Computed values

α-AlF3 (11-20), reaction Al(PMe3)2* + 3 F* → Al vacancy + AlF3(PMe3)2(g) at a top Al atom (originally bonded to 5 F), simulation cell with a 1.39 nm² cross-section parallel to the surface; HSE06-D3(BJ)//r2SCAN+rVV10 (remark: not checked against measurements; a state may be metastable); desorption energy of the etch product 3.54 eV
fluorinated monoclinic ZrO2(-111), with 18.0 F per nm², reaction Zr(NH2)2* + 2 F* → Zr vacancy + ZrF2(NH2)2(g) at a top Zr atom (originally bonded to 6 F; already out on the surface, 6.4 Å from its lattice site), in a rebuilt form of the surface, 1.33 nm² cell; rev-vdW-DF2//r2SCAN+rVV10 (remark: not checked against measurements; a state may be metastable; includes a rearrangement of the surface; the surface has many rebuilt forms, and lower ones may exist; the surface is metastable, as it has a lower form); desorption energy of the etch product 2.46 eV